DFT results

At the PBEsol against the same mixture relaxed again level, B₂O₄₇Si₁₈Zn₈ in C2, monoclinic (compare: mixture) shows a PBEsol energy relative to the mixture of competing phases of 32 meV atom⁻¹.
At the r²SCAN level, MgAl2HfN4 in Pc shows a static dielectric constant ε0 of 9.4.
According to r²SCAN, GaLi₂Mg in P4/nmm, tetragonal has a smallest eigenvalue of the plasma frequency tensor of 6.22 eV, an intermediate-to-maximum principal plasma frequency ratio of 1, a solar absorptance of a flat surface of 33 %, a daylight transmittance at a film thickness of 10 nm of 31 %, a plasmonic figure of merit −ε′/ε″ at 633 nm of 0.00 and a reflectance R at λ = 633 nm of 22 %.
According to r²SCAN, BaLaN₄ in C2, monoclinic has a cell volume per atom of 16.3 A^3/atom.